formula, functional, interfacial energy σ [J m-2]
Ti2Pd3 on 3C-SiC(001), r²SCAN, 1.22
YNi5 on GaN(0001), r²SCAN, 1.28
diamond (111) covered by LaPb3, r²SCAN, 3.29
"Si (001) covered by CaSi, with interfacial H", r²SCAN, 0.45
InAs (110) covered by Ta, r²SCAN, 0.06
InAlAs2 (110) covered by PtGe2, r²SCAN, 0.55
GaN (0001) covered by Pd5In3, r²SCAN, 1.75
RhGa on AlGaN2(000-1), r²SCAN, 2.30
Ge (001) covered by FeNi3, r²SCAN, 1.05
AlGaN2 (000-1) covered by YCu2, r²SCAN, 0.32
InAlP2 (110) covered by V5Si3, r²SCAN, 1.37
AlGaAs2 (110) covered by VPd2, r²SCAN, 0.46